Calculated properties

- SiH₄* + Cl* → SiH₃* + HCl* on Mo(110) (8.9 Cl/nm² precoverage), periodic surface cell of 1.12 square nanometres: harmonic transition-state theory on rev-vdW-DF2 (remark: this method missed its lab check on clean surfaces' barriers; the layer rearranges into a higher form than its reference, and a lower one may exist; a lower path, on which other bonds change too, may exist; only an estimate, as no saddle converged) log10 of the reverse rate coefficient in s⁻¹ per surface site at 300 °C, for unit coverages of the reacting species 1.8
- the reaction C2H6* → 2 CH3* on Co/Si-terminated CoSi2(110): harmonic transition-state theory on RPBE//rev-vdW-DF2 log10 of the reverse rate coefficient in s⁻¹ per surface site at 300 °C, for unit coverages of the reacting species -10.3, log10 of the reactive uptake coefficient per gas-surface collision at T = 300 °C -28.0
- dissociation of adsorbed CH₃CH₂C into CH₃CHC* and H* on Si-terminated t-MoSi₂(112) (tetragonal): harmonic transition-state theory on r2SCAN+rVV10//rev-vdW-DF2 (remark: the same calculation in rev-vdW-DF2 missed its lab check on barriers; the surface itself rearranges) log10 of the reverse rate coefficient in s⁻¹ per surface site at 300 °C, for unit coverages of the reacting species 3.6
- CoCl₂ + Al → AlCl + CoCl (all species adsorbed on Al/Co-terminated CoAl(110)): harmonic transition-state theory on RPBE//rev-vdW-DF2 (remark: the program warned about an electronic state; the saddle is only one stage's, and another may be higher; DFT didn't follow the whole path) log10 of the reverse rate coefficient in s⁻¹ per surface site at 300 °C, for unit coverages of the reacting species -3.1
- breakup of surface-bound P2 into 2 adsorbed P on Mo₃Si(110) terminated by Si: harmonic transition-state theory on optB88-vdW//rev-vdW-DF2 (remark: the same calculation in rev-vdW-DF2 missed its lab check on barriers) log10 of the reverse rate coefficient in s⁻¹ per surface site at 300 °C, for unit coverages of the reacting species 8.3
- reaction Ru(C2H5)Cp(CO)2* → Ru(C2H4)Cp(CO)2* + H* on Ru(10-11): harmonic transition-state theory on RPBE//rev-vdW-DF2 (remark: a ligand is bound by another atom than usual) log10 of the reverse rate coefficient in s⁻¹ per surface site at 300 °C, for unit coverages of the reacting species -9.1
- surface reaction CNH₂* → CNH* + H* on the Si-terminated PtSi(011) surface (axes b < a < c): harmonic transition-state theory on r2SCAN+rVV10//rev-vdW-DF2 (remark: the same calculation in rev-vdW-DF2 missed its lab check on barriers) log10 of the reverse rate coefficient in s⁻¹ per surface site at 300 °C, for unit coverages of the reacting species 3.1
- the reaction AlHCl* → AlCl* + H* on Rh(111): harmonic transition-state theory on optB88-vdW//rev-vdW-DF2 (remark: the same calculation in rev-vdW-DF2 missed its lab check on barriers) log10 of the reverse rate coefficient in s⁻¹ per surface site at 300 °C, for unit coverages of the reacting species 12.7
- SiH₃Cl* → SiH₂Cl* + H* on Si-terminated C54-TiSi₂(111) with 17.6 Ti/nm² preadsorbed, periodic surface cell of 1.36 square nanometres: harmonic transition-state theory on rev-vdW-DF2 (remark: this method missed its lab check on clean surfaces' barriers; the program warned about an electronic state; an adsorbed state may be short-lived; the path may rise further; only an estimate, as no saddle converged; may be too fast, as any rise to the separated fragments isn't counted; a reactant or product has no intact minimum; further bonds break past the saddle) log10 of the reverse rate coefficient in s⁻¹ per surface site at 300 °C, for unit coverages of the reacting species -13.6
- AlBrCl* → AlBr* + Cl* on the Al-terminated Al₃Ta(110) surface: harmonic transition-state theory on optB88-vdW//rev-vdW-DF2 (remark: the same calculation in rev-vdW-DF2 missed its lab check on barriers; the surface itself rearranges) log10 of the reverse rate coefficient in s⁻¹ per surface site at 300 °C, for unit coverages of the reacting species 12.4
- N(CH₃)₃* → CH₃N(CH₂)CH₃* + H* on the Al-terminated Al₃Ti(110) surface: harmonic transition-state theory on rev-vdW-DF2 (remark: this method missed its lab check on barriers; a lower minimum than the products' lies just after the saddle) log10 of the reverse rate coefficient in s⁻¹ per surface site at 300 °C, for unit coverages of the reacting species 2.4
- the reaction Ti(N(CH3)2)2* + H* → Ti(N(CH3)2)* + HN(CH3)2* on Al-terminated γ-TiAl(110): harmonic transition-state theory on RPBE//rev-vdW-DF2 (remark: the saddle is only one stage's, and another may be higher; DFT didn't follow the whole path) log10 of the reverse rate coefficient in s⁻¹ per surface site at 300 °C, for unit coverages of the reacting species 8.9
- reaction IrCp(CO)2* → IrCp(CO)* + CO* on Ir(211): harmonic transition-state theory on rev-vdW-DF2 (remark: this method missed its lab check on barriers; it probably has a faster way to split) log10 of the reverse rate coefficient in s⁻¹ per surface site at 300 °C, for unit coverages of the reacting species 6.1, log10 of the reactive uptake coefficient per gas-surface collision at T = 300 °C 0.0
- HCN* → CH* + N* on the Al-terminated θ-CuAl₂(001) surface: harmonic transition-state theory on optB88-vdW//rev-vdW-DF2 (remark: the same calculation in rev-vdW-DF2 missed its lab check on barriers) log10 of the reverse rate coefficient in s⁻¹ per surface site at 300 °C, for unit coverages of the reacting species -7.8, log10 of the reactive uptake coefficient per gas-surface collision at T = 300 °C 0.0
- the reaction OSiO* → SiO* + O* on Si-terminated TaSi2(10-12): harmonic transition-state theory on r2SCAN+rVV10//rev-vdW-DF2 (remark: the same calculation in rev-vdW-DF2 missed its lab check on barriers; the surface itself rearranges) log10 of the reverse rate coefficient in s⁻¹ per surface site at 300 °C, for unit coverages of the reacting species 5.7
- the reaction SiFI2* → SiI2* + F* on Si-terminated NbSi2(10-12): harmonic transition-state theory on r2SCAN+rVV10//rev-vdW-DF2 (remark: the same calculation in rev-vdW-DF2 missed its lab check on barriers; the surface itself rearranges) log10 of the reverse rate coefficient in s⁻¹ per surface site at 300 °C, for unit coverages of the reacting species 5.7
- reaction of adsorbed ScCp2Cl with adsorbed Al(CH₃)₃ to give adsorbed ScCp2 and adsorbed Al(CH₃)₃Cl on the Al/Sc-terminated (111) surface of Al₃Sc: harmonic transition-state theory on r2SCAN+rVV10//rev-vdW-DF2 (remark: the same calculation in rev-vdW-DF2 missed its lab check on barriers; an adsorbate has partly split; a lower path, on which other bonds change too, may exist; only an estimate, as no saddle converged) log10 of the reverse rate coefficient in s⁻¹ per surface site at 300 °C, for unit coverages of the reacting species 10.0
- the reaction Ni(CO)3* → Ni(CO)2* + CO* on Ni(111): harmonic transition-state theory on rev-vdW-DF2 (remark: this method missed its lab check on barriers; no saddle was found on the path; a reactant or product has no intact minimum) log10 of the reverse rate coefficient in s⁻¹ per surface site at 300 °C, for unit coverages of the reacting species 11.8
- reaction HCl* + O* → OH* + Cl* on Mo/N-terminated β-Mo2N(001): harmonic transition-state theory on r2SCAN+rVV10//rev-vdW-DF2 (remark: the same calculation in rev-vdW-DF2 missed its lab check on barriers; no saddle, as the path falls straight to the products) log10 of the reverse rate coefficient in s⁻¹ per surface site at 300 °C, for unit coverages of the reacting species -0.5
- the reaction CH3NCH2* + O* → CH3NCH* + OH* on Cu(111): harmonic transition-state theory on rev-vdW-DF2 (remark: this method missed its lab check on barriers) log10 of the reverse rate coefficient in s⁻¹ per surface site at 300 °C, for unit coverages of the reacting species 4.9